Within scalar-relativistic r2SCAN, an isolated neutral Te–Hg atom pair (lowest electronic state found, spin-unrestricted) is found to have a total spin squared ⟨S²⟩ at an interatomic distance of 0.9 Å of 2.00, a total spin squared ⟨S²⟩ at an interatomic distance of 1 Å of 0.00, a total spin squared ⟨S²⟩ at an interatomic distance of 1.1 Å of 0.00, a total spin squared ⟨S²⟩ at an interatomic distance of 1.2 Å of 0.00, a total spin squared ⟨S²⟩ at an interatomic distance of 1.3 Å of 0.00 and a total spin squared ⟨S²⟩ at an interatomic distance of 1.4 Å of 0.00.

Within HSE06-D3//r2SCAN+rVV10, atomic O adsorbed on bare Ge(111), with adatoms and rest atoms (2×2) (coverage 0.60 per nm²) (remark: the same calculation in r2SCAN+rVV10 missed its lab check) is found to have an adsorption energy (negative if bound) of -5.25 eV and an adsorption energy using one-half the total energy of free O₂ as the zero of -2.53 eV.

Within HSE06 ΔSCF, an O atom (bonded to 3 Al at 1.75 to 1.87 Å; 1.9 Å into the amorphous Al2O3 from the interface) in a stack of overlayer of Al₂O₃ on (001)-oriented GaAs terminated by gallium atoms (remark: atoms' shifts narrowly missed their lab check; one small model of the interface) is found to have an O 1s binding energy shift relative to the average inside the amorphous Al₂O₃ of 0.43 eV.

The reaction CHO2* + H2O → HCOOH + OH* at a full inhibitor layer of HCOOH (bound by HCOOH → CHO2* + ½ H2; 7.6 per nm²) on clean ruthenium (0001) surface (1.57 nm² cell) was studied in rev-vdW-DF2//r2SCAN+rVV10 (remark: r2SCAN+rVV10 missed its lab check on layers' densities and losses), where its activation energy from the adsorbed state equals 1.81 eV and its transition-state energy referenced to the reactants at infinite separation equals 0.97 eV.